compound; symmetry; case; method; remark; result; expt.
4H hexagonal elemental silver; -; (10-11) slab, 6.6 Å film; r2SCAN; -; work function Φ 4.41 eV; Ag (phase not stated): work function 4.26 eV (relatively uncertain value, photoemission)
At₂Br; C2, #5; ultrathin sheet, 1 layer; r2SCAN+D3(BJ); -; m_e* 5.53 m_0; -
Ir₄Ni₅; I4/mmm, #139; neutral vacancy on the Ir sublattice, 27-atom cell; r2SCAN; -; "average outward movement of the atoms coordinating the defect site -0.036 Å; largest host-atom relaxation distance 0.060 Å"; -
MnFe₃Co; Cmmm, #65; (100) slab, 7.9 Å film; HISS; -; largest atomic spin magnetic moment 3.817 μB; -
Pt5In; -; (010) film, about 12 Å thick, with Ag for the outermost Pt; HISS; -; D(E) averaged from about 0.2 eV below to about 0.2 eV above E_F 0.414 states/eV per atom; -
VCoSi; R-3m, #166; (11-20) slab, 5.6 Å film; r2SCAN+rVV10; -; largest atomic spin magnetic moment 2.058 μB; -
BaVS₃ (barium vanadium trisulfide); -; (110) surface slab, about 11 Å thick, with Se for the outermost S; SOGGA; -; work function Φ 3.49 eV; -
TiVNi₂Ge₄; I4/mmm, #139; -; PBEsol; -; E_f -0.29 eV/atom; -
HfNbMo₂N₄; P3m1, #156; -; HSE06; -; D(E) averaged from about 0.4 eV below to about 0.4 eV above E_F 0.378 states/eV per atom; -
Ba₃Pd₇In₂; C2/m, #12; (100) slab, 9.4 Å film; r2SCAN; -; surface energy σ 0.86 J/m2; -
Ru4NiSi5; C2/m; (100) surface, 17.6 Å film; HISS; -; work function Φ 5.07 eV; -
Ba3Sc4O9; R-3m; Ti substituting for Sc (site 2 of 2), 1 in 12; PBEsol+U; -; "theoretical width of the largest electronic gap close to E_F 2.382 eV; theoretical energy separation between the highest filled and lowest empty states 0.944 eV"; -
ScInSe₂; R3m, #160; (11-20) slab, 9.6 Å film; HSE06; -; surface energy σ 0.47 J/m2; -
PbCdSn2Se4; P2/m; Cl substituting for Se (next to 1 Cd, 2 Pb and 3 Sn), 1 in 16; r2SCAN+SOC; doubtful: it includes the strain energy of another functional's geometry; energy of substitution -0.29 eV; -
Ti₄CuGaN₂; P-6m2, #187; (11-20) slab, 5.9 Å film; PBEsol; -; D(E) averaged from about 0.2 eV below to about 0.2 eV above E_F 0.721 states/eV per atom; -
PdNi3Ga3Al; R3; neutral Pd-on-Al antisite, 32-atom cell; BEEF-vdW; -; D(E) averaged from about 0.4 eV below to about 0.4 eV above E_F 0.450 states/eV per atom; -
Sc₄RhPdGa₂; R-3m, #166; Nb replacing Sc (next to 4 Ga, 3 Pd and 1 Rh), 1 in 16; HSE06; -; energy of substitution 1.15 eV; -
Te₂Se; R3m, #160; ultrathin sheet, 2 layers; HSEsol; doubtful; electron affinity (EA) 5.36 eV; -
SrCa2Mg2Ga2; R-3m; (11-20) surface, 9.7 Å film; BEEF-vdW; doubtful: it includes the strain energy of another functional's geometry; surface energy σ 0.70 J/m2; -
Zr₃Nb₂Ge₃; P6₃/mcm, #193; neutral vacancy on the Ge sublattice, 32-atom cell; optB88-vdW; -; D(E) averaged from about 0.4 eV below to about 0.4 eV above E_F 0.638 states/eV per atom; -
K₃NbSe₂Te₂; Fmm2, #42; (110) slab, 8.1 Å film; optPBE-vdW; -; ionization potential (IP) 5.36 eV; -
ordered Cs₀.₅Rb₀.₅HCl₂; I422, #97; (100) slab, 3.6 Å film; HSE06; -; surface energy σ 0.11 J/m2; -
Mn₂FeAl₃; P4/mmm, #123; (110) slab, 8.0 Å film; vdW-DF; -; work function Φ 4.45 eV; -
YFe₂BSi; I4mm, #107; (100) slab, 3.7 Å film; r2SCAN; -; work function Φ 3.76 eV; -
CaSn2; -; (10-10) film, about 12 Å thick, with Ge for the outermost Sn; PBEsol+D3(BJ); -; D(E) averaged from about 0.2 eV below to about 0.2 eV above E_F 0.570 states/eV per atom; -
Ta₄AuSiC₂; P-6m2, #187; -; HSE06; -; theoretical band-gap energy 0.00 eV; -
Zr₃Ti₃SiAs₂; P-62m, #189; (10-10) slab, 6.0 Å film; r2SCAN; -; work function Φ 3.57 eV; -
LiBeN; P2₁/c, #14; P replacing N, 1 in 16; HISS; -; "theoretical width of the largest electronic gap close to E_F 3.910 eV; theoretical energy separation between the highest filled and lowest empty states 3.910 eV"; -
Na2ZrCl6; R-3; sheet, 1 layer; r2SCAN+D3(BJ); -; "avg. NN distance r_NN 2.549 Å; separation of the outermost nuclei along the surface normal 2.839 Å; cell parameter a 6.808 Å"; -
ZrFe₅Ga₇; C2, #5; neutral vacancy on the Ga sublattice (next to 6 Fe, 7 Ga and 1 Zr), 26-atom cell; HISS; -; "D(E) averaged from about 0.4 eV below to about 0.4 eV above E_F 0.264 states/eV per atom; electron spin polarization in an energy window around E_F -7.02 %; net spin magnetic moment per cell 24.65 μB; largest atomic spin magnetic moment 3.048 μB"; -
BeNa₂SnSe₄; I-42m, #121; -; PBEsol+D3(BJ); doubtful: it includes the strain energy of another functional's geometry; E_f -0.66 eV/atom; -
α-cobalt metal; P6₃/mmc, #194; Ge on a lattice site, 6.25% Ge; r2SCAN; -; "D(E) averaged from about 0.4 eV below to about 0.4 eV above E_F 0.815 states/eV per atom; electron spin polarization in an energy window around E_F -62.76 %; net spin magnetic moment per cell 25.06 μB; largest atomic spin magnetic moment 1.790 μB"; -